DFT results

Crystal, Symmetry, System, Functional, Result, experimental value
PtSO4, C2/c, -, r2SCAN meta-GGA, magnetic moment 0.00 μB/atom, -
NaNb2S4, P2/m, -, DFT-LDA, magnetic moment 0.00 μB/atom, -
LuRh2Sn, Fm-3m, -, r2SCAN meta-GGA, formation energy -0.87 eV/atom, -
Li2MgSn2, I4/mmm, -, r2SCAN meta-GGA, volume 20.5 Å³/atom, -
SrCaTe2O6, P-1, -, r2SCAN meta-GGA, density 4.89 g/cm³; energy above competing phases 67 meV/atom; cohesive energy 4.60 eV/atom, -
Nb4Mo11, I4/m, -, r2SCAN meta-GGA, magnetic moment 0.00 μB/atom, -
MgCdS2, P3m1, -, r2SCAN meta-GGA, density 3.47 g/cm³; cohesive energy 3.40 eV/atom, -
GdMgFeH6, F-43m, -, r2SCAN meta-GGA, formation energy -0.40 eV/atom, -
Ac2BeSnO6, R-3, -, r2SCAN meta-GGA, electronic permittivity by r2SCAN 4.47, -
Rb2AuScI6, Fm-3m, -, r²SCAN+rVV10, "hole mass in the heaviest direction 0.60 mₑ; holes' distance to the next band at their edge 0.00 eV; electrons' least distance to the next band, among the states near their edge 0.64 eV; holes' least distance to the next band, among the states near their edge 0.00 eV", -
TcSeS, F-43m, -, HSE06 hybrid DFT, calculated least direct gap 0.97 eV, -
OsOF4, P212121, -, r²SCAN+rVV10, volume 13.3 Å³/atom, -
GeTe, Pmc21, -, r²SCAN+rVV10, density 6.19 g/cm³; cohesive energy 3.32 eV/atom, "GeTe (R3m): density 6.14 g/cm³, cohesive energy 589 kJ/mol (heats of formation)"
Li2SrNb2O7, I4/mmm, -, "r²SCAN, averaged at 300 K", mean hole mass 2.95 mₑ, -
ZnIn2Se2S2, C2, -, vdW-DF-cx, formation energy -0.59 eV/atom, -
ZrSiTe, P4/nmm, -, "r²SCAN, from the optical spectrum", plasma energy of the free electrons 3.49 eV, -
ReSi7, P-43m, -, r2SCAN meta-GGA, density 3.89 g/cm³; energy above competing phases 512 meV/atom; cohesive energy 4.66 eV/atom; states at Fermi level 0.30 per eV per atom, -
SrPd3Sb, P4mm, -, r2SCAN meta-GGA, volume 21.9 Å³/atom, -
antifluorite Li2S, Fm-3m, -, r²SCAN+rVV10, formation energy -1.51 eV/atom, formation enthalpy -445.6 kJ/mol
ScNb3In2C2, P3m1, -, r2SCAN meta-GGA, magnetic moment 0.00 μB/atom, -
ThRu2Sn2, I4/mmm, element: Sn, "PBEsol, harmonic", "lowest optical phonon at Γ (negative if imaginary) by PBEsol 36 cm⁻¹; highest phonon at Γ without the LO shift by PBEsol 263 cm⁻¹; lowest phonon among the waves that double the cell (negative if imaginary) by PBEsol -38 cm⁻¹; most imaginary phonon (negative, or 0 if there is none) by PBEsol -38 cm⁻¹; top of the phonon spectrum by PBEsol 266 cm⁻¹", -
SrPt2Zn2, I4/mmm, -, "phonons alone in r²SCAN, at 300 K", mean free path of electrons at 300 K in r2SCAN 13.9 nm, -
Y2CCl3, C2/m, -, r²SCAN+D4, density 3.39 g/cm³; energy above competing phases 43 meV/atom, -
Pa2SnO6, P-31m, -, r²SCAN+rVV10, electron effective mass 3.46 m_e, -